DFT results

When AgAsO2 (C2, monoclinic) is calculated with DFT (r2SCAN), the theoretical energy band gap is 2.7 eV.

We ran DFT (PBE) on Mn3S16 (P1, triclinic) and found that its mass per unit volume is 2.14 g/cm3, its ΔE vs. competing phases is 36 meV atom⁻¹ and its cohesive energy per atom is 3.43 eV atom⁻¹.

When Ag2SO4 (Fddd, orthorhombic) is calculated with r2SCAN+rVV10, the ΔHf is -1.0 eV atom⁻¹. As measured, Ag2SO4 (Fddd) has a formation enthalpy of -715 kJ/mol, or -1.06 eV/atom (orthorhombic, 298 K).

When LaMg2Ga2 (I4/mmm) is calculated with DFT (r2SCAN), the ΔHf is -0.5 eV atom⁻¹.

When KAgTe (P4/nmm, tetragonal) is calculated with DD-r2SCANH with spin-orbit coupling, the smallest vertical gap relative to the band gap Eg, both from DD-r2SCANH is 0.00 eV.

We ran DFT (r2SCAN) on Ru2HfSi (Fm-3m) and found that its theoretical energy band gap is 0.3 eV.

When AlHS2 (Cmc21, orthorhombic) is calculated with r2SCAN+rVV10, the V/N is 17 Å³ per atom.

We ran r2SCAN+U on BeNiMnO4 (P4122, tetragonal) and found that its shear modulus G is 120 GPa and its Young's modulus is 302 GPa.

We ran DFT (r2SCAN) on KCd4Bi3 (P4/mmm, tetragonal) and found that its V/N is 33 Å³ per atom.

When NaAlMoO5 (C2/c, monoclinic) is calculated with DFT (PBE), the mass per unit volume is 3.62 g/cm3, the ΔE vs. competing phases is 113 meV atom⁻¹ and the cohesive energy per atom is 5.54 eV atom⁻¹.

We ran DFT (PBE) on MgF2 (R-3m, rhombohedral) (non-spin-polarized) and found that its mass per unit volume is 2.61 g/cm3 and its cohesive energy per atom is 4.69 eV atom⁻¹. As measured, MgF2 (P42/mnm) has a cohesive energy of 352 kcal/mol, or 5.088 eV per atom. As measured, MgF2 (sellaite, P42/mnm) has a density of 3.18 g/cm³.

We ran r2SCAN+rVV10 on RbMoRe2As3 (Pm, monoclinic) and found that its ΔHf is -0.3 eV atom⁻¹.

We ran DFT (r2SCAN) on Y3Mg3Ga2Si (P-62m, hexagonal) and found that its magnetic moment is 0.0 μB per atom.

We ran hybrid DFT (HSE06) on Ge3As3Te2 (R-3m, rhombohedral) and found that its theoretical energy band gap is 0.0 eV.

We ran r2SCAN+U on CeMn3Ru4O12 (Im-3, cubic) and found that its largest site-resolved magnetic moment is 3.65 μB, its μ0M is 0.49 T, its magnitude of the spin polarisation P at the Fermi energy is 100 % and its energy advantage of parallel spin alignment over the best alternative arrangement is 8 meV per magnetic atom.

We ran DFT (r2SCAN) on MnNi4P (Pmn21, orthorhombic) and found that its largest site-resolved magnetic moment is 3.80 μB, its μ0M is 0.87 T, its magnitude of the spin polarisation P at the Fermi energy is 26 % and its energy advantage of parallel spin alignment over the best alternative arrangement is 19 meV per magnetic atom.

When Lu5Pt3 (P63/mcm, hexagonal) is calculated with DFT (r2SCAN), the mass per unit volume is 13.74 g/cm3, the ΔE vs. competing phases is 29 meV atom⁻¹, the cohesive energy per atom is 5.94 eV atom⁻¹ and the density of states at the Fermi level is 0.77 per eV per atom.

When Rb2AgBiCl6 (I4/m, tetragonal) is calculated with the RPA on formation and cohesion (on PBEsol's orbitals), the E_f (RPA) is -1.46 eV atom⁻¹ and the RPA atomization energy per atom is 2.77 eV atom⁻¹.

We ran r2SCAN+rVV10 on La4O4Se3 (Amm2, orthorhombic) (non-spin-polarized) and found that its mass per unit volume is 6.19 g/cm3 and its cohesive energy per atom is 6.47 eV atom⁻¹. Measurements on La4O4Se3 (Amm2) find a density of 6.19 g/cm³ (single crystal, directly measured density).

When NiFe2O2F4 (C2/m, monoclinic) is calculated with r2SCAN+rVV10, the magnetic moment is 0.9 μB per atom.

When Ba2NdAlO5 (P21, monoclinic) is calculated with hybrid DFT (HSE06), the ΔHf is -3.1 eV atom⁻¹.

We ran r2SCAN+rVV10 on Cs2TcMnAs2 (Pccm, orthorhombic) and found that its ΔHf is -0.4 eV atom⁻¹.

We ran r2SCAN+U on Mn2O3(OH) (P21) and found that its ΔHf is -1.7 eV atom⁻¹.

When Si3O5(OH)2 (C2/c) is calculated with DD-r2SCANH, the smallest vertical gap relative to the band gap Eg, both from DD-r2SCANH is 0.02 eV.

We ran r2SCAN+U on LiNi3Ti2O9 (P1, triclinic) and found that its mass per unit volume is 4.90 g/cm3 and its ΔE vs. competing phases is 90 meV atom⁻¹.

When CrVO3 (P2/c, monoclinic) (face: (1 0 0)) is calculated with a learned potential, on slabs that it relaxed and DFT didn't, the mean surface energy γ of the equilibrium morphology (slabs relaxed by ML force field, not by DFT) is 1.86 J m⁻², the relative area of the predominant {hkl} family on the equilibrium crystal shape (ECS), from MLIP-optimized slabs without DFT reoptimization is 33 %, the flatness of the Wulff construction from slabs optimized with a machine-learned interatomic potential and not with DFT is 1.01, the elongation of the Wulff polyhedron based on surface slabs relaxed by a machine-learned force field instead of DFT is 1.03, the Wulff shape sphericity (MLIP-relaxed slabs, no DFT relaxation) is 0.94 and the relative area of the {100} form in the equilibrium morphology (slabs optimised with a machine-learning force field, not by DFT) is 17 %.

When CeZnPO (R-3m, rhombohedral) is calculated with DFT (r2SCAN), the largest site-resolved magnetic moment is 0.90 μB, the μ0M is 0.00 T and the energy advantage of parallel spin alignment over the best alternative arrangement is -4 meV per magnetic atom.

We ran DFT (r2SCAN) on LaRh2Cu2B (Cmm2, orthorhombic) and found that its mass per unit volume is 8.93 g/cm3, its ΔE vs. competing phases is 8 meV atom⁻¹, its cohesive energy per atom is 5.30 eV atom⁻¹ and its density of states at the Fermi level is 0.41 per eV per atom.

When K2ThO3 (C2/c, monoclinic) is calculated with DFT (PBE), the V/N is 18 Å³ per atom.

When LiAgO2 (Imm2, orthorhombic) is calculated with r2SCAN+rVV10, the mass per unit volume is 5.05 g/cm3, the ΔE vs. competing phases is 80 meV atom⁻¹ and the cohesive energy per atom is 3.47 eV atom⁻¹.

When GeH2Cl2 (Cmc21, orthorhombic) is calculated with r2SCAN+D4, the theoretical smallest direct gap is 5.41 eV.

We ran DFT (r2SCAN) on Eu2OI2 (Ibam, orthorhombic) and found that its V/N is 31 Å³ per atom.